Relaxed structures from a DFT study of one impact of a neutral 50 eV Ar atom on bare Si(100), with buckled dimers (p(2×2)); on a line that passes 0.69 Å from Si at the top and 1.27 Å from Si 1.4 Å below the top

They can include metastable forms, forms that only their symmetry keeps from distorting, and reference structures, such as a clean host or a free molecule. Many lattices were held, and may come from another functional. Learned potentials proposed many of the starting structures, and made any amorphous part.

A slab after an impact (32 H and 144 Si atoms, net moment 0.1 μB), relaxed in r2SCAN with the first 64 atoms held:
176
Lattice="10.8715 10.8715 0 -10.8715 10.8715 0 0 0 25.9" pbc="T T F"
H -1.903 3.509 2
H 3.515 3.532 2.007
H -0.791 4.62 2
H 4.622 4.638 2.007
H -4.622 6.233 2.007
H 0.791 6.251 2
H -3.515 7.339 2.007
H 1.903 7.362 2
H -7.338 8.945 2
H 3.533 8.945 2
H -1.92 8.968 2.007
H 8.951 8.968 2.007
H -6.227 10.056 2
H -0.814 10.074 2.007
H 4.644 10.056 2
H 10.057 10.074 2.007
H -10.057 11.669 2.007
H -4.644 11.687 2
H 0.814 11.669 2.007
H 6.227 11.687 2
H -8.951 12.775 2.007
H -3.533 12.798 2
H 1.92 12.775 2.007
H 7.338 12.798 2
H -1.903 14.381 2
H 3.515 14.404 2.007
H -0.791 15.492 2
H 4.621 15.51 2.007
H -4.622 17.105 2.007
H 0.791 17.123 2
H -3.515 18.211 2.007
H 1.903 18.234 2
Si 0 0 2.928
Si -2.718 2.718 2.928
Si 2.718 2.718 2.928
Si -5.436 5.436 2.928
Si 0 5.436 2.928
Si 5.436 5.436 2.928
Si -8.154 8.154 2.928
Si -2.718 8.154 2.928
Si 2.718 8.154 2.928
Si 8.154 8.154 2.928
Si -5.436 10.872 2.928
Si 0 10.872 2.928
Si 5.436 10.872 2.928
Si -2.718 13.589 2.928
Si 2.718 13.589 2.928
Si 0 16.307 2.928
Si -1.359 1.359 4.287
Si -4.077 4.077 4.287
Si 1.359 4.077 4.287
Si -6.795 6.795 4.287
Si -1.359 6.795 4.287
Si 4.077 6.795 4.287
Si -9.513 9.513 4.287
Si -4.077 9.513 4.287
Si 1.359 9.513 4.287
Si 6.795 9.513 4.287
Si -6.795 12.231 4.287
Si -1.359 12.231 4.287
Si 4.077 12.231 4.287
Si -4.077 14.948 4.287
Si 1.359 14.948 4.287
Si -1.359 17.666 4.287
Si 0.009 2.713 5.635
Si -2.743 5.448 5.628
Si -5.44 8.161 5.632
Si -8.157 10.868 5.615
Si 8.167 10.851 5.595
Si -5.436 13.598 5.636
Si 5.408 13.599 5.62
Si 2.652 16.362 5.603
Si -0.028 19.052 5.607
Si 2.705 5.445 5.68
Si 0.025 8.146 5.651
Si 5.42 8.171 5.685
Si -2.691 10.845 5.666
Si 2.758 10.853 5.671
Si 0.049 13.541 5.674
Si -2.701 16.303 5.659
Si -1.333 4.13 6.94
Si 6.82 12.217 6.891
Si 4 15.006 6.897
Si -4.106 6.801 6.996
Si 6.765 6.768 7.014
Si -6.814 9.511 6.964
Si -1.274 9.506 7.043
Si 9.471 9.484 6.975
Si -9.515 12.184 6.974
Si -4.072 12.234 6.97
Si -6.824 14.91 7.016
Si -1.328 14.897 6.995
Si 1.311 17.727 6.964
Si 1.378 6.856 7.08
Si 4.124 9.578 7.131
Si 1.456 12.2 7.078
Si -2.711 2.732 8.17
Si -2.656 8.084 8.323
Si -8.182 8.195 8.341
Si -5.51 10.915 8.283
Si -2.72 13.566 8.349
Si 5.312 16.32 8.276
Si -0.072 16.377 8.307
Si -0.02 21.69 8.294
Si 5.4 5.398 8.368
Si -0.028 5.453 8.37
Si 8.077 8.18 8.359
Si -8.181 13.51 8.364
Si 2.912 13.569 8.382
Si 2.737 8.232 8.508
Si 0.117 10.838 8.482
Si 5.62 10.948 8.457
Si -3.991 9.608 9.429
Si 6.543 14.715 9.422
Si -1.362 1.389 9.512
Si 4.899 12.911 9.534
Si 1.332 4.048 9.649
Si 3.625 17.337 9.627
Si -1.571 17.557 9.638
Si -1.296 12.249 9.691
Si -4.213 14.788 9.701
Si 1.212 20.246 9.715
Si -1.443 6.695 9.817
Si 4.102 6.798 9.756
Si 6.931 9.568 9.85
Si -6.912 12.083 9.786
Si 1.447 9.573 10.055
Si 1.456 16.431 10.131
Si 1.921 14.148 10.47
Si -0.05 2.672 10.927
Si -2.74 10.884 10.867
Si 0.17 18.423 10.901
Si -3.01 5.152 10.956
Si 2.701 5.368 10.995
Si -2.865 16.117 11.02
Si 5.485 8.174 11.105
Si -8.345 10.683 11.139
Si 8.507 10.875 11.081
Si -5.584 13.457 11.143
Si -5.013 8.615 11.195
Si -0.032 8.06 11.278
Si -0.096 13.325 11.382
Si 3.83 12.967 11.57
Si 2.682 10.919 11.943
Si 4.079 17.369 11.988
Si -4.44 6.557 12.209
Si -1.748 3.648 12.272
Si -7.046 9.021 12.298
Si 1 1.176 12.419
Si -1.564 9.503 12.381
Si -4.075 12.125 12.361
Si -1.497 14.87 12.445
Si -4.243 17.42 12.37
Si 3.825 3.91 12.45
Si 1.352 6.567 12.541
Si 3.176 15.034 12.481
Si 7.79 12.484 12.66
Si 4.398 9.393 12.849
Si 10.051 10.45 12.96
Si 3.472 7.275 13.235
Si -3.538 8.468 13.19
Si -5.152 10.094 13.174
Si 1.147 12.299 13.245
Si 0.236 16.292 13.195
Si -0.472 18.797 13.16
Si -0.998 11.595 13.392
Si -2.837 18.874 13.429
Si 0.513 4.553 13.529
Si 2.08 2.863 13.725
Si 4.918 5.591 13.683
Si 6.728 9.839 13.74
Si -2.609 13.212 13.908
Si 1.663 14.563 14.155
Si -1.254 2.309 14.394
Si -1.591 4.634 14.484
Si 8.456 11.203 14.623
